Simulation summary

Crystal, System, Method, Remark, Result
F-43m 3C-SiC with 1.56% Pb occupancy of the C site (7.6×10²⁰ cm⁻³), "regularly spaced neutral dopants, constrained to the pristine r2SCAN cell, no SO coupling", r2SCAN, not checked against measurements, shift on doping of the lowest level into which the valence band edge splits -0.131 eV; spectral weight of the lowest level into which the valence band edge splits 85 %; shift on doping of the second-lowest level into which the valence band edge splits 1.204 eV; spectral weight of the second-lowest level into which the valence band edge splits 11 %
hexagonal 2H-WS₂ (P63/mmc) with W sites 4.17% occupied by Sn (7.7×10²⁰ dopants/cm³), "layered bulk, periodic dopants (q = 0), undoped r2SCAN+rVV10 cell, w/o SOC", HSE06 on r²SCAN+rVV10 geometries, not checked against measurements; its carriers are neither clearly free nor bound; the valence band edge is ill-defined, shift on doping of the lowest level into which the valence band edge splits -0.514 eV; spectral weight of the lowest level into which the valence band edge splits 15 %; shift on doping of the second-lowest level into which the valence band edge splits -0.012 eV; spectral weight of the second-lowest level into which the valence band edge splits 75 %
2H-MoS2 (P63/mmc) with C on 2.08% of the S sites (7.7×10²⁰ cm⁻³), "bulk layered crystal, periodic array of neutral dopants, at the undoped r2SCAN+rVV10 lattice, no spin-orbit coupling", TASK on r²SCAN+rVV10 geometries, not checked against measurements; the valence band edge is ill-defined, shift on doping of the lowest level into which the valence band edge splits -0.199 eV; spectral weight of the lowest level into which the valence band edge splits 72 %; shift on doping of the second-lowest level into which the valence band edge splits 0.572 eV; spectral weight of the second-lowest level into which the valence band edge splits 24 %
GaAs (F-43m) at 6.25% Ca occupancy of the Ga site (1.4×10²¹ Ca atoms per cm³), "regularly spaced neutral dopants, constrained to the pristine r2SCAN cell, no SO coupling", r2SCAN, not checked against measurements, shift on doping of the lowest level into which the valence band edge splits -0.700 eV; spectral weight of the lowest level into which the valence band edge splits 8 %; shift on doping of the second-lowest level into which the valence band edge splits 0.080 eV; spectral weight of the second-lowest level into which the valence band edge splits 88 %
Zn2SnO4 (P4122) with Ga on 6.25% of the Zn sites (1.5×10²¹ cm⁻³), "periodic array of neutral dopants, site beside 6 O, at the undoped r2SCAN lattice, site symmetry 2, no spin-orbit coupling", TASK on r²SCAN geometries, "not checked against measurements; another form is close in energy, and other methods may prefer it", shift on doping of the lowest level into which the valence band edge splits -0.406 eV; spectral weight of the lowest level into which the valence band edge splits 13 %; shift on doping of the second-lowest level into which the valence band edge splits -0.064 eV; spectral weight of the second-lowest level into which the valence band edge splits 45 %; shift on doping of the third-lowest level into which the valence band edge splits 0.018 eV; spectral weight of the third-lowest level into which the valence band edge splits 31 %
BP (F-43m) at 6.25% O occupancy of the P site (2.7×10²¹ O atoms per cm³), "periodic doping, neutral charge state, lattice vectors held at pristine r2SCAN values, 3m symmetry at the dopant, SOC off", LAK on r²SCAN geometries, not checked against measurements, shift on doping of the lowest level into which the valence band edge splits (majority spin) -0.343 eV; spectral weight of the lowest level into which the valence band edge splits (majority spin) 16 %; shift on doping of the second-lowest level into which the valence band edge splits (majority spin) -0.250 eV; spectral weight of the second-lowest level into which the valence band edge splits (majority spin) 58 %; shift on doping of the third-lowest level into which the valence band edge splits (majority spin) 0.534 eV; spectral weight of the third-lowest level into which the valence band edge splits (majority spin) 12 %
hexagonal 2H-MoTe₂ (P63/mmc) with Mo sites 4.17% occupied by Ti (5.4×10²⁰ dopants/cm³), "no SOC, bulk layered, periodic neutral dopants at the undoped r2SCAN+rVV10 lattice constants, mm2 site", r²SCAN on r²SCAN+rVV10 geometries, "not checked against measurements; another form is close in energy, and other methods may prefer it; its carriers are neither clearly free nor bound; the valence band edge is ill-defined", shift on doping of the lowest level into which the valence band edge splits (minority spin) -0.301 eV; spectral weight of the lowest level into which the valence band edge splits (minority spin) 18 %; shift on doping of the second-lowest level into which the valence band edge splits (minority spin) 0.025 eV; spectral weight of the second-lowest level into which the valence band edge splits (minority spin) 21 %; shift on doping of the third-lowest level into which the valence band edge splits (minority spin) 0.240 eV; spectral weight of the third-lowest level into which the valence band edge splits (minority spin) 53 %
Si₃Ge (space group P-4m2) in which Zn replaces 2.08% of the Si atoms (7.5×10²⁰ cm⁻³), "ordered alloy, neutral dopant supercell, mm2 site bonded to 2 Si and 2 Ge, cell not relaxed after doping (undoped r2SCAN lattice), no spin-orbit", HSE06 on r²SCAN geometries, "not checked against measurements; another form is close in energy, and other methods may prefer it", shift on doping of the lowest level into which the valence band edge splits (minority spin) -0.575 eV; spectral weight of the lowest level into which the valence band edge splits (minority spin) 12 %; shift on doping of the second-lowest level into which the valence band edge splits (minority spin) 0.275 eV; spectral weight of the second-lowest level into which the valence band edge splits (minority spin) 44 %; shift on doping of the third-lowest level into which the valence band edge splits (minority spin) 0.446 eV; spectral weight of the third-lowest level into which the valence band edge splits (minority spin) 37 %
InAlP₂ (P-4m2) at a substitutional C doping level of 1.4×10²¹/cm³ (12.5% of Al positions), "ordered (non-random) alloy, ordered array of neutral dopants, undoped-host r2SCAN cell, site point group Cs, SOC off", TASK on r²SCAN geometries, "not checked against measurements; another form is close in energy, and other methods may prefer it; the valence band edge is ill-defined", shift on doping of the lowest level into which the valence band edge splits (majority spin) 0.035 eV; spectral weight of the lowest level into which the valence band edge splits (majority spin) 45 %; shift on doping of the second-lowest level into which the valence band edge splits (majority spin) 0.208 eV; spectral weight of the second-lowest level into which the valence band edge splits (majority spin) 14 %; shift on doping of the third-lowest level into which the valence band edge splits (majority spin) 0.680 eV; spectral weight of the third-lowest level into which the valence band edge splits (majority spin) 20 %
Si₃Ge (space group P-4m2) in which O replaces 2.08% of the Si atoms (7.5×10²⁰ cm⁻³), "ordered alloy, neutral dopant supercell, mm2 site bonded to 2 Si and 2 Ge, cell not relaxed after doping (undoped r2SCAN lattice), no spin-orbit", r2SCAN, not checked against measurements; the valence band edge is ill-defined, shift on doping of the lowest level into which the valence band edge splits -0.244 eV; spectral weight of the lowest level into which the valence band edge splits 24 %; shift on doping of the second-lowest level into which the valence band edge splits -0.171 eV; spectral weight of the second-lowest level into which the valence band edge splits 43 %; shift on doping of the third-lowest level into which the valence band edge splits 0.473 eV; spectral weight of the third-lowest level into which the valence band edge splits 20 %
cubic SrTiO₃ (Pm-3m) with Mo/(Mo+Ti) = 12.5% (2.1×10²¹ cm⁻³), "regularly spaced neutral dopants, constrained to the pristine r2SCAN cell, no SO coupling", LAK on r²SCAN geometries, not checked against measurements; its carriers are neither clearly free nor bound, shift on doping of the lowest level into which the valence band edge splits (majority spin) -0.226 eV; spectral weight of the lowest level into which the valence band edge splits (majority spin) 18 %; shift on doping of the second-lowest level into which the valence band edge splits (majority spin) -0.082 eV; spectral weight of the second-lowest level into which the valence band edge splits (majority spin) 81 %
silicon-doped Zn₂SnO₄ (P₄₁₂₂) with Si substituting on 6.25% of Sn sites (7.7×10²⁰ cm⁻³), "regularly spaced neutral dopants, constrained to the pristine r2SCAN cell, no SO coupling", LAK on r²SCAN geometries, not checked against measurements, shift on doping of the lowest level into which the valence band edge splits -0.003 eV; spectral weight of the lowest level into which the valence band edge splits 77 %; shift on doping of the second-lowest level into which the valence band edge splits 0.093 eV; spectral weight of the second-lowest level into which the valence band edge splits 20 %
hexagonal AlN (P63mc) with As substituting for 2.78% of the N atoms (1.3×10²¹ cm⁻³), "regularly spaced neutral dopants, constrained to the pristine r2SCAN cell, no SO coupling", TASK on r²SCAN geometries, not checked against measurements; the valence band edge is ill-defined, shift on doping of the lowest level into which the valence band edge splits -0.206 eV; spectral weight of the lowest level into which the valence band edge splits 74 %; shift on doping of the second-lowest level into which the valence band edge splits 0.788 eV; spectral weight of the second-lowest level into which the valence band edge splits 23 %
GaAs (F-43m) with Ca on 1.56% of the Ga sites (3.4×10²⁰ cm⁻³), "periodic array of neutral dopants, at the undoped r2SCAN lattice, no spin-orbit coupling", r2SCAN, not checked against measurements, shift on doping of the lowest level into which the valence band edge splits -0.335 eV; spectral weight of the lowest level into which the valence band edge splits 8 %; shift on doping of the second-lowest level into which the valence band edge splits 0.042 eV; spectral weight of the second-lowest level into which the valence band edge splits 90 %
"heavily Ga-doped diamond (Fd-3m, doping concentration 2.8 × 10²¹ cm⁻³, 1.56% of C lattice sites)", "regularly spaced neutral dopants, constrained to the pristine r2SCAN cell, no SO coupling", r2SCAN, not checked against measurements; its carriers are neither clearly free nor bound; the valence band edge is ill-defined, shift on doping of the lowest level into which the valence band edge splits -1.016 eV; spectral weight of the lowest level into which the valence band edge splits 33 %; shift on doping of the second-lowest level into which the valence band edge splits 0.669 eV; spectral weight of the second-lowest level into which the valence band edge splits 63 %
hexagonal GaN (P63mc) with F substituting for 6.25% of the N atoms (2.7×10²¹ cm⁻³), "dopants neutral and periodically arranged, cell fixed at undoped r2SCAN, Wyckoff site symmetry m, no SOC", TASK on r²SCAN geometries, "not checked against measurements; another form is close in energy, and other methods may prefer it", shift on doping of the lowest level into which the valence band edge splits -0.167 eV; spectral weight of the lowest level into which the valence band edge splits 36 %; shift on doping of the second-lowest level into which the valence band edge splits -0.108 eV; spectral weight of the second-lowest level into which the valence band edge splits 43 %